## Fe2Ni2N [P4/mmm], +1.2% biaxial strain in the (001) plane
MACE-MPA-0 (machine-learned potential) results
E_strain: 2.099 meV atom⁻¹
half-trace of the in-plane stress tensor (compression negative): 2.679 GPa

## Pb₄SnSe₅ [I4/mmm, no. 139], -1.2% (001) biaxial strain
DFT (PBEsol) results
E_strain: 3.992 meV atom⁻¹
half-trace of the in-plane stress tensor (compression negative): -1.926 GPa

## demicheleite-(Br) (bismuth sulfobromide) [Pnma, no. 62], -4.5% (100) biaxial strain
PBE+D3 results
E_strain: 26.93 meV atom⁻¹
half-trace of the in-plane stress tensor (compression negative): -3.767 GPa

## ordered Al₀.₅Ga₁.₅O₃ [Cm, no. 8], +1.5% (001) biaxial strain
PET-MAD-S 1.6+D3(BJ) (machine-learned potential) results
E_strain: 5.413 meV atom⁻¹
half-trace of the in-plane stress tensor (compression negative): 5.601 GPa

## ordered GeSe₀.₅Te₀.₅ [Cm, no. 8], uniaxially strained by -0.75% along [010]
SevenNet-0 (machine-learned potential) results
E_strain: 0.202 meV atom⁻¹
σ_uniaxial (tensile > 0): -0.330 GPa

## Pb₃Cd₂Se₅ [C2/m, no. 12], +2% (001) biaxial strain, out-of-plane dimension fixed
MACE-MPA-0 (machine-learned potential) results
E_strain: 7.183 meV atom⁻¹
half-trace of the in-plane stress tensor (compression negative): 1.982 GPa

## CsKSnCl₆ [F4̄3m, no. 216], uniaxially strained by -1.6% along [001]
MACE-MPA-0 (machine-learned potential) results
E_strain: 0.262 meV atom⁻¹
σ_uniaxial (tensile > 0): -0.160 GPa

## NiAl (nickel monoaluminide) [R3̄m, no. 166], +0.8% (0001) biaxial strain
EAM (force field) results
E_strain: 1.453 meV atom⁻¹
half-trace of the in-plane stress tensor (compression negative): 2.321 GPa

## MgNiZn [Imma], -2.25% uniaxial strain along [100], other dimensions held
SevenNet-l3i5 (machine-learned potential) results
E_strain: 3.589 meV atom⁻¹
σ_uniaxial (tensile > 0): -3.617 GPa

## Co₃Cu₄ [R3̄m, no. 166], +1% (0001) biaxial strain
MEAM (force field) results
E_strain: 2.022 meV atom⁻¹
half-trace of the in-plane stress tensor (compression negative): 2.733 GPa

## Pb₂TiSnO₆ [Pmm2, no. 25], +2% (100) biaxial strain
DFT (PBEsol) results
E_strain: 5.959 meV atom⁻¹
half-trace of the in-plane stress tensor (compression negative): 3.695 GPa

## ordered Cd₀.₅Zn₀.₅O [P4̄m2, no. 115], -1.2% (001) biaxial strain
DFT (LDA) results
E_strain: 0.782 meV atom⁻¹
half-trace of the in-plane stress tensor (compression negative): -0.783 GPa

## zinc blende beryllium sulfide, uniaxially strained by -1.5% along [001]
DFT (PBEsol) results
E_strain: 1.215 meV atom⁻¹
σ_uniaxial (tensile > 0): -1.786 GPa

## HfTiBN [R3m, no. 160], +1% (0001) biaxial strain, out-of-plane dimension fixed
PET-MAD-S 1.6 (machine-learned potential) results
E_strain: 3.785 meV atom⁻¹
half-trace of the in-plane stress tensor (compression negative): 5.016 GPa

## CrWN₂ [Pmm2, no. 25], uniaxially strained by -1% along [010]
MACE-MPA-0 (machine-learned potential) results
E_strain: 1.337 meV atom⁻¹
σ_uniaxial (tensile > 0): -4.727 GPa

## ordered Ge₀.₂₅Si₀.₇₅O₂ [P2/m, no. 10], uniaxially strained by -1.2% along [100]
rigid-ion Morse (force field) results
E_strain: 1.390 meV atom⁻¹
σ_uniaxial (tensile > 0): -4.382 GPa

## rock salt indium nitride, +0.75% (001) biaxial strain
RPBE results
E_strain: 0.992 meV atom⁻¹
half-trace of the in-plane stress tensor (compression negative): 1.700 GPa

## W3MoSi8 [C2/m], +3% biaxial strain in the (010) plane, other dimensions held
PET-OMat-S (machine-learned potential) results
E_strain: 39.13 meV atom⁻¹
half-trace of the in-plane stress tensor (compression negative): 14.18 GPa

## ordered Ge₀.₂₅Si₀.₇₅ [Pmc2₁, no. 26], shear strain of +6.75% between the [001] and [100] directions
PET-MAD-S 1.6 (machine-learned potential) results
E_strain: 12.78 meV atom⁻¹
shearing stress: 3.040 GPa

## LaLuO₃ (lanthanum lutetium oxide) [P3m1, no. 156], uniaxially strained by +0.75% along [112̄0]
DFT (PBEsol) results
E_strain: 0.038 meV atom⁻¹
σ_uniaxial (tensile > 0): 0.158 GPa

## Hf₂ZrSnSe₈, 2D sheet, biaxially strained in plane by -1%
PET-OMat-S (machine-learned potential) results
E_strain: 1.948 meV atom⁻¹
average in-plane stress (tensile positive): -0.759 N/m

## orthorhombic LaTiO3 [Pnma], +1.5% biaxial strain in the (001) plane, other dimensions held
DFT (PBEsol) results
E_strain: 6.303 meV atom⁻¹
half-trace of the in-plane stress tensor (compression negative): 5.753 GPa

## InGa3SeS3 [P3m1], -1% uniaxial strain along [0001]
PBEsol+D3(BJ) results
E_strain: 0.501 meV atom⁻¹
σ_uniaxial (tensile > 0): -0.592 GPa

## NiPd [P-3m1], -1% uniaxial strain along [11-20]
EAM (force field) results
E_strain: 0.631 meV atom⁻¹
σ_uniaxial (tensile > 0): -1.573 GPa

## Y₂InN₃ [P3̄m1, no. 164], uniaxially strained by -1% along [0001]
PET-OMAD-S (machine-learned potential) results
E_strain: 1.185 meV atom⁻¹
σ_uniaxial (tensile > 0): -2.711 GPa

## rock salt lanthanum nitride [Fm3̄m, no. 225], +3% (001) biaxial strain, out-of-plane dimension fixed
PBEsol+SOC results
E_strain: 27.34 meV atom⁻¹
half-trace of the in-plane stress tensor (compression negative): 7.652 GPa

## HfZrNb2O8 [P-4m2], -1% biaxial strain in the (001) plane
PET-MAD-S 1.6 (machine-learned potential) results
E_strain: 3.874 meV atom⁻¹
half-trace of the in-plane stress tensor (compression negative): -5.826 GPa

## MoSe₂ (molybdenum diselenide), 2D sheet, uniaxially strained in-plane by +2%, normal to a shortest lattice vector, remaining dimensions unchanged
Stillinger-Weber (force field) results
E_strain: 4.213 meV atom⁻¹
uniaxial membrane stress (negative in compression): 2.104 N/m

## BiSbSe₃, 2D sheet, biaxially strained in plane by +4.8%
WC results
remark: doubtful: it includes the strain energy of another functional's geometry
E_strain: 32.89 meV atom⁻¹

## ordered PbS₀.₅Se₀.₅ [Pmm2, no. 25], uniaxially strained by +0.5% along [010]
DFT (PBE) results
E_strain: 0.227 meV atom⁻¹
σ_uniaxial (tensile > 0): 0.543 GPa

## CuI, sheet, +3% uniaxial strain in its plane, at right angles to a shortest lattice vector
GFN1-xTB (tight binding) results
E_strain: 3.232 meV atom⁻¹
uniaxial membrane stress (negative in compression): 0.688 N/m

## BaSrTi2O6 [R3m], +2% biaxial strain in the (0001) plane, other dimensions held
PBEsol+SOC results
E_strain: 10.54 meV atom⁻¹
half-trace of the in-plane stress tensor (compression negative): 6.525 GPa